{"formula": "PuZnPO", "sg": "R-3m", "xc": "r²SCAN", "ab-plane effective electron mass [m_e]": 2.6, "effective mass of electrons along the crystallographic c axis [m_e]": 0.64}
{"formula": "Rb₂KNaO₂", "sg": "Ibam", "xc": "r²SCAN", "effective electron mass in the a direction [m_e]": 0.35, "effective mass of electrons along the crystallographic c axis [m_e]": 0.39, "effective electron mass in the b direction [m_e]": 0.42}
{"formula": "Pb₂CdO₂I₂", "sg": "C2/m", "xc": "r²SCAN+rVV10", "effective electron mass in the b direction [m_e]": 0.36, "m_e* (10° from [100]) [m_e]": 0.37, "electron effective mass at 10° from the normal to the ab plane [m_e]": 1.1}
{"formula": "NbAsPCl₁₃", "sg": "Cmc2₁", "xc": "r²SCAN+rVV10", "effective mass of electrons along the crystallographic c axis [m_e]": 25}
{"formula": "Ag₂ZnF₅", "sg": "Cc", "xc": "r²SCAN", "effective electron mass in the b direction [m_e]": 5.0, "effective mass m_n* for electrons 9° away from the c axis [m_e]": 12, "m_e* (9° from a*) [m_e]": 27}
{"formula": "Mn6TiO12", "sg": "P-1", "xc": "r²SCAN+U", "m_e* at 21° from [101] [m_e]": 1.4, "m_e* at 6° from [1−1−1] [m_e]": 2.3, "m_e* at 10° from [110] [m_e]": 3.4}
{"formula": "Na₂CO₃·10H₂O", "sg": "Cc", "xc": "r²SCAN+rVV10", "m_e* (8° from [100]) [m_e]": 0.55, "electron effective mass at 8° from the normal to the ab plane [m_e]": 0.56, "effective electron mass in the b direction [m_e]": 0.60}
{"formula": "CrV₂O₆", "sg": "P-1", "xc": "r²SCAN+U", "effective mass m_n* for electrons 4° away from the c axis [m_e]": 2.4, "m_e* (8° from [100]) [m_e]": 7.2}
{"formula": "BaMgP₂O₇", "sg": "P2₁/c", "xc": "r²SCAN", "electron effective mass at 8° from the normal to the ab plane [m_e]": 0.47, "m_e* (8° from [100]) [m_e]": 0.55, "effective electron mass in the b direction [m_e]": 0.56}
{"formula": "Li3ErY2Se6", "sg": "C2/m", "xc": "r²SCAN", "effective electron mass in the a direction [m_e]": 0.42, "effective electron mass in the b direction [m_e]": 0.43, "electron effective mass perpendicular to the ab plane [m_e]": 0.56}
{"formula": "Li₂EuGeSe₃S", "sg": "Cm", "xc": "r²SCAN", "m_e* (7° from [100]) [m_e]": 0.41, "effective electron mass in the b direction [m_e]": 0.52, "electron effective mass at 7° from the normal to the ab plane [m_e]": 0.53}
{"formula": "CsKFe2S4", "sg": "C2", "xc": "r²SCAN+rVV10", "effective mass m_n* for electrons 2° away from the c axis [m_e]": 2.1, "m_e* (2° from a*) [m_e]": 9.2, "effective electron mass in the b direction [m_e]": 22}
{"formula": "Rb₂ZrS₃", "sg": "Cmcm", "xc": "r²SCAN+rVV10", "effective mass of electrons along the crystallographic c axis [m_e]": 0.32, "effective electron mass in the a direction [m_e]": 2.5, "effective electron mass in the b direction [m_e]": 5.7}
{"formula": "AuInI₄", "sg": "I-4", "xc": "r²SCAN+rVV10", "ab-plane effective electron mass [m_e]": 0.35, "effective mass of electrons along the crystallographic c axis [m_e]": 0.52}
{"formula": "K₂TeI₂Cl₄", "sg": "I4/m", "xc": "r²SCAN+rVV10", "ab-plane effective electron mass [m_e]": 1.9, "effective mass of electrons along the crystallographic c axis [m_e]": 0.35}
{"formula": "(C2H5N4)(NO3)", "sg": "Cc", "xc": "r²SCAN+rVV10", "effective electron mass in the a direction [m_e]": 4.7, "effective electron mass in the b direction [m_e]": 5.4}